DFT results

| crystal | symmetry | system | measured | theory | remark | static permittivity |
|---|---|---|---|---|---|---|
| cadmium metaborate (CdB2O4) | Cccm, #66 | ε = +1.6% along [100], all other strain components zero | - | GGA-PBEsol | - | 11.7 |
| Ca1 O6 Se1 Sn1 | P312, #149 | - | - | r2SCAN+D3(BJ) | - | 9.8 |
| MgCdSe2 | Pmmn | - | - | r²SCAN | - | 26.3 |
| rhombohedral BiAlO3 | R3c | +2.4% biaxial strain in the (11-20) plane, other dimensions held | unstrained BiAlO3 (rhombohedral, R3c): static permittivity 94.2 (ceramic, 298 K) | r²SCAN | - | 34.8 |
| As4 Ba3 In2 | C2/c, #15 | - | - | r²SCAN | doubtful | 19.5 |
| lithium rubidium molybdate (RbLiMoO4) | I-4, #82 | - | - | GGA-PBEsol | - | 6.0 |
| Cs1 Li2 Rb1 S2 | P4mm, #99 | - | - | r²SCAN | - | 8.4 |
| Br1 Cl2 I3 Li6 | P1, #1 | - | - | GGA-PBEsol | - | 5.1 |
| Cd3 S2 Te1 | Cmc21, #36 | - | - | r²SCAN | - | 9.8 |
| B1 Ca1 Li1 N2 | I-4m2, #119 | - | - | N12 | - | 12.9 |
| I1 Mg1 Sb1 Se2 | C2/m, #12 | uniaxial [100] strain of -1.6% | - | GGA-PBEsol | - | 28.2 |
| LiLa2AuO2Te2 | P-4m2 | on the lattice of LiLa2AuO2Se2 | - | r²SCAN | - | 16.2 |
| Cs1 Lu1 S2 | P63/mmc, #194 | - | - | r2SCAN+D3(BJ)-ATM | - | 11.2 |
| Zn2GeTe4 | I-42m | - | - | GGA-PBEsol | doubtful | 14.4 |
| Cs1 Ga1 Mg2 Se4 | I-42m, #121 | - | - | GGA-PBEsol | doubtful | 9.5 |
| Sr4BaS5 | I4/mmm | - | - | r²SCAN | - | 11.4 |
| Be2 Hg1 Se4 Zn1 | I-4, #82 | - | - | GGA-PBEsol | - | 11.5 |
| Br1 Ca2 Cl1 O2 Zn1 | I4mm, #107 | constrained to the Sr2ZnO2ClBr lattice | - | GGA-PBEsol | - | 25.7 |
| Cd1 Li1 Na1 O2 | C2/m, #12 | - | - | r²SCAN | - | 10.8 |
| F6 Ga1 Sb1 | R-3, #148 | - | - | GGA-PBEsol | - | 12.0 |
| F2 H4 K1 Na5 | Cmmm, #65 | - | - | GGA-PBEsol | - | 11.5 |
| MgZn5O6 | P-3m1 | +1% uniaxial strain along [0001] | - | r2SCAN+D4 | - | 20.9 |
| Ag6 N2 O6 S1 Se1 | R3, #146 | - | - | GGA-PBEsol | doubtful | 8.9 |
| Al3 As2 In1 P2 | R3m, #160 | (0001) plane strained biaxially by -1% | - | GGA-PBEsol | - | 11.7 |